compound  space group  system  theory  remark  result
KTlSe2  I4/mcm  -  WC  -  E_f -0.65 eV atom⁻¹
ordered AlTeBr0.5I0.5  P1  -  HSE06+D3  -  conduction-band effective mass 0.38 m0
ordered Ba0.2Ca0.8Te0.2Se0.8  C2/m  -  GGA-PBEsol  doubtful  conduction-band effective mass 0.38 m0
Zn2SnS4  P-42m  -  SOGGA11  -  E_f -0.45 eV atom⁻¹
TiMnS4  P2/m  sheet, 2-layer slab  BEEF-vdW  -  energy of cleavage 0.23 J/m^2
D019 Fe3Ge  P63/mmc  (10-10) surface, 4.4 Å film  HSE06 hybrid DFT  -  theoretical band gap 0.00 eV
SrCaAg  I4mm  (100) surface, 7.6 Å film  GGA-PBEsol  doubtful: the cells may differ in a second way, such as a distortion that only some of them made, so their differences needn't come from the stated change  work function 2.87 eV
GeBiTe3  P-31m  sheet, 4-layer slab  rVV10  -  E_vac − E_CBM 4.89 eV